Simulation summary

* ZnZrO3 (R3c): r²SCAN ΔHf -2.81 eV atom⁻¹
* Ni₅OF₈ (Immm, No. 71): r2SCAN+U largest local moment 1.75 μ_B, μ0M 0.00 T, E(lowest non-FM order) − E(FM) -27 meV per magnetic atom
* NaTiW₅Si₁₂N₂₄ (Pmm2, No. 25): r2SCAN+rVV10 ΔHf -1.18 eV atom⁻¹
* Ti2SiC (P63/mmc): r²SCAN theoretical Eg 0.00 eV